First-principles data

Within rMS-RPBEl, RhCaGeSi2 (I4mm, no. 107) is found to have an average DOS within approximately ±0.4 eV of the Fermi level of 0.364 states/eV per atom. Mg12B23C (C2/m, no. 12) (near configuration) was studied in DFT (PBEsol), where its average DOS within approximately ±0.4 eV of the Fermi level equals 0.214 states/eV per atom and its pair interaction energy (negative = attractive) equals 0.517 eV. the Au-Ag-Sn compound Au2Ag2Sn (C2/c, no. 15) was studied in r2SCAN meta-GGA, where its average DOS within approximately ±0.4 eV of the Fermi level equals 0.270 states/eV per atom. Within DFT-LDA, the hafnium niobium carbide Hf4NbC4 (I4/m, no. 87) is found to have an average DOS within approximately ±0.4 eV of the Fermi level of 0.393 states/eV per atom. Within SG4, the Ag-Au-Cu-Sn compound Ag5Au3CuSn2 (Cm, no. 8) is found to have an average DOS within approximately ±0.4 eV of the Fermi level of 0.330 states/eV per atom. Within BEEF-vdW, the Ti-Ru-Pd compound Ti5Ru4Pd (P4/mmm, no. 123) is found to have an average DOS within approximately ±0.4 eV of the Fermi level of 0.677 states/eV per atom. Within r2SCAN meta-GGA, a neutral W-on-Al antisite (site 2 of 4) in WMoPtAl9 (P312) (36-atom cell) is found to have an average DOS within approximately ±0.4 eV of the Fermi level of 0.464 states/eV per atom. Within HSE06+D3(BJ), Ta_Hf (next to 2 Se and 4 Te) in Hf4SSe4Te3 (P1, no. 1) (substituted fraction x = 1/8) is found to have an average DOS within approximately ±0.4 eV of the Fermi level of 0.214 states/eV per atom. Sn_Mg (13-fold site) in Mg-Cu-In compound Mg4CuIn (C2/c, no. 15) (substituted fraction x = 1/16) was studied in optB88-vdW, where its average DOS within approximately ±0.4 eV of the Fermi level equals 0.381 states/eV per atom. Within r2SCAN meta-GGA, neutral Vac_Se (4-fold site) in cobalt palladium selenide Co4PdSe8 (I-4m2, no. 119) (supercell of 26 atoms) is found to have an average DOS within approximately ±0.4 eV of the Fermi level of 0.553 states/eV per atom. the Ag-Cu-Al compound AgCu2Al4 (Fmm2, no. 42) was studied in r2SCAN meta-GGA, where its average DOS within approximately ±0.4 eV of the Fermi level equals 0.338 states/eV per atom. W substituting for Nb in NbAu2 (P6/mmm) (1 in 9) was studied in r2SCAN meta-GGA, where its average DOS within approximately ±0.4 eV of the Fermi level equals 0.404 states/eV per atom. Within DFT (PBEsol), a neutral Mo vacancy (site 2 of 3) in V4Mo5 (C2/m) (36-atom cell) is found to have an average DOS within approximately ±0.4 eV of the Fermi level of 0.793 states/eV per atom. Within r²SCAN+SOC, Rh_Sb in permingeatite (Cu3SbSe4) (substituted fraction x = 1/4) is found to have an average DOS within approximately ±0.4 eV of the Fermi level of 0.363 states/eV per atom. Sn substituting for Ga in Y2Zn4GaAl3 (P-4m2) (1 in 4) was studied in BLYP, where its average DOS within approximately ±0.4 eV of the Fermi level equals 0.241 states/eV per atom. Within HSE06 hybrid DFT, a neutral Ge vacancy (9-fold site) in Sc5Ge3 (Fmmm) (32-atom cell) is found to have an average DOS within approximately ±0.4 eV of the Fermi level of 0.745 states/eV per atom. Mn substituting for Ti in TiCoSi (P-62m) (16.7% Mn) was studied in DFT (PBEsol), where its average DOS within approximately ±0.4 eV of the Fermi level equals 0.749 states/eV per atom, its spin polarisation of the electronic states near the Fermi level equals -2.43 %, its total spin moment per cell equals 3.029 μB and its maximum site-projected spin moment equals 2.297 μB. Within r²SCAN+rVV10, neutral Vac_Y in Y-Ni-Sn compound Y12Ni6Sn (Im-3, no. 204) (supercell of 38 atoms) is found to have an average DOS within approximately ±0.4 eV of the Fermi level of 0.804 states/eV per atom. Within DFT-LDA, AlTa4C3 MAX phase is found to have an average DOS within approximately ±0.4 eV of the Fermi level of 0.308 states/eV per atom. Within r2SCAN meta-GGA, beta-niobium subcarbide is found to have an average DOS within approximately ±0.4 eV of the Fermi level of 0.438 states/eV per atom. Al_In in In2Ti8C3N3 (P-3m1, no. 164) (25% Al-doped) was studied in r²SCAN+D3(BJ)-ATM, where its average DOS within approximately ±0.4 eV of the Fermi level equals 0.324 states/eV per atom. Within vdW-DF-C09, potassium vanadium antimonide (KV3Sb5) (P6/mmm, no. 191) is found to have an average DOS within approximately ±0.4 eV of the Fermi level of 0.612 states/eV per atom. the Ir-Co compound IrCo9 (P-6m2, no. 187) was studied in HISS (remark: doubtful: the run may have ended in a false, metastable or unconverged electronic or spin state), where its average DOS within approximately ±0.4 eV of the Fermi level equals 0.269 states/eV per atom, its spin polarisation of the electronic states near the Fermi level equals -12.45 % and its maximum site-projected spin moment equals 2.286 μB. Within BLYP, Zn3Al (P4/mmm) is found to have an average DOS within approximately ±0.4 eV of the Fermi level of 0.314 states/eV per atom.